Computed values

r2SCAN+U predicts that FrCr(SeO4)2 (R-3) has an E_form of -1.37 eV/atom.
r2SCAN+rVV10 gives KTlGeSe3 (C2/m) an occupation n_3p per K atom of 6.0, an occupied K 3p band centre relative to the VBM of -13.50 eV, an occupation n_6s per Tl atom of 1.9, an occupied Tl 6s band centre relative to the VBM of -4.17 eV, an occupation n_6p per Tl atom of 1.0 and an occupation n_4s per Ge atom of 1.3.